Calculated properties

At the r2SCAN with HSE06 band edges level, a cobalt-on-zirconium substitution (CoZr) in baghdadite (ZrCa3Si2O9) shows an E_CBM - E(2-/3-) of 0.02 eV.
At the r2SCAN+U level, MoScMg2O6 (P1) shows an RMS atomic displacement (Mo, a axis, 298 K) of 0.057 Å, a r.m.s. amplitude of vibration of molybdenum parallel to the b axis at 298 K of 0.055 Å, a Mo c-axis RMS displacement at 298 K of 0.056 Å, an RMS atomic displacement (O, a axis, 298 K) of 0.072 Å, a r.m.s. amplitude of vibration of oxygen parallel to the b axis at 298 K of 0.073 Å and an O c-axis RMS displacement at 298 K of 0.076 Å.
At the DFT-r2SCAN level, TbBS3 (Pna2_1) shows an rms atomic displacement of terbium per Cartesian direction at 0 K of 0.037 Å, an rms atomic displacement of boron per Cartesian direction at 0 K of 0.061 Å and an rms atomic displacement of sulfur per Cartesian direction at 0 K of 0.052 Å.
According to DFT-r2SCAN, the Mössbauer signal from 197Au nuclei in Au2Y3Ge4 (C2/m) has a QS(Au) of 2.21 mm/s, a V_zz at the Au nucleus of 20.8 ×10²¹ V/m² and an EFG asymmetry parameter η at the Au site of 0.11.
At the r2SCAN+SOC level, electrons in α-ZnP2 (P43212) shows a maximum power factor per unit relaxation time (PF/τ) at 300 K of 6.4 ×10¹⁰ W/(m K² s), a maximum power factor per unit relaxation time (PF/τ) at 600 K of 15 ×10¹⁰ W/(m K² s) and a maximum power factor per unit relaxation time (PF/τ) at 900 K of 29 ×10¹⁰ W/(m K² s).
At the r2SCAN+rVV10 and r2SCAN level, Ta2Bi2SrO9 (Cmc2_1) shows a polaron-renormalized electron effective mass of 2.7 m₀.
According to r2SCAN+rVV10, In4HgSe3 (Pmn2_1) has a V_zz at the Hg nucleus of 39.1 ×10²¹ V/m², an EFG asymmetry parameter η at the Hg site of 0.29, a Hg NQCC (absolute value) of 366 MHz and a highest Hg NQR frequency of 185 MHz.
At the r2SCAN+rVV10 with HSE06 band edges level, cubic PbSe(111)/hexagonal Si3N4(10-10) (remark: this method missed its lab check) shows a conduction band offset ΔE_c (positive if lower in Si3N4) of -4.37 eV.